Simulation summary

With rev-vdW-DF2, we obtain for the band of the antisymmetric C-H stretch of CH3 bonded to N (3 modes per cell) at the reacting site after the step O-H* + Hf(NMe2)4 → O-Hf(NMe2)3* + HNMe2 on MgO(111) bearing 13.1 bridging OH per nm² (cell covering 0.9 square nanometres) (remark: the product may have lower forms) a mean length of the bonds involved in the stretch of 1.103 Å.

With r2SCAN+rVV10, we obtain for the band of the antisymmetric Si-C stretch of CH3 bonded to Si (mixed with the rock of CH3 bonded to Si; 2 modes per cell) at the reacting site after the step O-H* + SiMe3(NMe2) → O-SiMe3* + HNMe2 on Si(111), with one OH on each top Si atom (1.2 nm² cell) (remark: an idealized termination; the product may have lower forms) a mean length of the bonds involved in the stretch of 1.862 Å, a longitudinal interatomic force constant (Cartesian IFC) of the bond of 15.0 eV/Å² and an assigned motion's contribution to the vibrational band of 49 %.

Calculations on the band of the Hf-O stretch of OH bonded to Hf (mixed with the motion of the slab's own bonds; the highest in wavenumber of 3 such; one mode per cell) at the reacting site before the step Hf-O-H* + InMe3 → Hf-O-InMe2* + CH4 (earlier: HfCl4 binds at O-H and loses Cl as HCl, then H2O replaces the grafted group's Cl with OH, releasing HCl (three times)) on α-cristobalite SiO2(101) slab bearing 4.9 single silanols (≡Si-OH) per square nanometer of surface (cell covering 1.6 square nanometres) with rev-vdW-DF2 yield a mean length of the bonds involved in the stretch of 1.925 Å.

With DFT-PBEsol, we obtain for the band of the O-H stretch of hydrogen-bonded OH bonded to Si (7 modes per cell) at the reacting site before the step O-H* + Hf(NMe2)4 → O-Hf(NMe2)3* + HNMe2 on OH-functionalized 4H-SiC(0001) with one group per top-layer Si atom (cell covering 1.0 square nanometres) (remark: an idealized termination) a mean length of the bonds involved in the stretch of 0.986 Å.

Calculations on the band of the antisymmetric N-C stretch of CH3 bonded to N (mixed with the rock of CH3 bonded to N; the lower in wavenumber of 2 such; one mode per cell) at the reacting site after the step SiMe3(NMe2) → SiMe3* + NMe2* on clean W(110) (cell covering 1.1 square nanometres) with r2SCAN+rVV10 (remark: the product may have lower forms) yield a mean length of the bonds involved in the stretch of 1.473 Å, a longitudinal interatomic force constant (Cartesian IFC) of the bond of 17.1 eV/Å² and an assigned motion's contribution to the vibrational band of 49 %.

With DFT-PBEsol, we obtain for the band of the symmetric Mo-O stretch of OH bonded to three Mo (one mode per cell) at the reacting site before the step OH* → O* + H* (earlier: OH is adsorbed alone) on bare Mo(110) (1.1 nm² cell) a mean length of the bonds involved in the stretch of 2.159 Å.

Calculations on the band of the symmetric N-H stretch of NH2 bonded to Hf and Si (one mode per cell) at the reacting site after the step N-Hf(NH2)(NMe2)2* + NH3 → N-Hf(NH2)2(NMe2)* + HNMe2 (earlier: Hf(NMe2)4 binds at N-H and loses NMe2 as HNMe2, then NH3 replaces the grafted group's NMe2 with NH2, releasing HNMe2) on β-Si3N4(0001) surface terminated with 6.0 NH2 and 6.0 NH per nm² (cell covering 1.5 square nanometres) with rev-vdW-DF2 (remark: the product may have lower forms) yield a mean length of the bonds involved in the stretch of 1.026 Å.

With rev-vdW-DF2, we obtain for the band of the N-C stretch of CH3 bonded to N (mixed with the N-C stretch of CH2 bonded to C and N; the higher in wavenumber of 2 such; 3 modes per cell) at the reacting site after the step O-H* + Hf(NEtMe)4 → O-Hf(NEtMe)3* + HNEtMe on OH/H-terminated Ge(100)-(2×1) (one of each per dimer, all OH on the same side of the dimer row) (cell covering 1.3 square nanometres) (remark: the product may have lower forms) a mean length of the bonds involved in the stretch of 1.458 Å.

Calculations on the band of the Hf-O stretch of OH bonded to Hf and In (mixed with the symmetric In-C stretch of CH3 bonded to In; In-O stretch of OH bonded to Hf and In; one mode per cell) at the reacting site after the step O-H* + InMe3 → O-InMe2* + CH4 on hydroxylated monoclinic HfO2(-111), with 2.3 terminal OH and 2.3 bridging OH per nm² (1.3 nm² cell) with r2SCAN+rVV10 (remark: the product may have lower forms) yield a mean length of the bonds involved in the stretch of 2.115 Å.

With r2SCAN+rVV10, we obtain for the band of the C-H stretch of CH3 bonded to N (the lower in wavenumber of 2 such; one mode per cell) at the reacting site after the step SiMe3(NMe2) → SiMe3* + NMe2* on Ru(0001), with a quarter layer of O in hcp hollows (2×2) (1.0 nm² cell) (remark: the product may have lower forms) a mean length of the bonds involved in the stretch of 1.125 Å and a longitudinal interatomic force constant (Cartesian IFC) of the bond of 21.8 eV/Å².

With r2SCAN+rVV10, we obtain for the band of the Mo-F stretch of F bonded to Al and Mo (the 2nd highest in wavenumber of 3 such; one mode per cell) at the reacting site after the step MoF6 → MoF5* + F* on bare Al(111) (1.1 nm² cell) (remark: the product may have lower forms) a mean length of the bonds involved in the stretch of 2.109 Å and a longitudinal interatomic force constant (Cartesian IFC) of the bond of 6.9 eV/Å².

Calculations on the band of the symmetric Si-C stretch of CH3 bonded to Si (one mode per cell) at the reacting site after the step O-H* + SiMe3Cl → O-SiMe3* + HCl on hydroxylated α-Al2O3(0001) with a bridging OH density of 15.3 nm⁻² (cell covering 1.4 square nanometres) with r2SCAN+rVV10 (remark: the product may have lower forms) yield a mean length of the bonds involved in the stretch of 1.883 Å and a longitudinal interatomic force constant (Cartesian IFC) of the bond of 13.7 eV/Å².